When the elementary step Rh(acac)(CO)2* → Rh(CH3C(O)CHC(CH2)O)(CO)2* + H* on CO-precovered Rh(211) (7.3 CO/nm²) (1.78 nm² cell, acac: acetylacetonate) is calculated with RPBE//rev-vdW-DF2 (remark: the barrier may be too high, as the path starts above the reactants' lowest state; the reactant is unbound in this method, so this means little), the activation energy from the adsorbed reactant is 0.87 eV.